Computed values

Task: estimate the r²SCAN result for AlBW4 [I422, tetragonal].
Answer: D(E) averaged from about 0.4 eV below to about 0.4 eV above EF 0.552 states/eV per atom, highest Gamma-point phonon wavenumber of the calculated cell 521.6 1/cm and E_mix (ref. W2B and W2Al, both I4/mcm) 104.1 meV per atom

Q: What does GGA-PBEsol give for Ba4Nb2O9 [P63/m, hexagonal]?
A: The heat of formation is -3.0 eV/atom.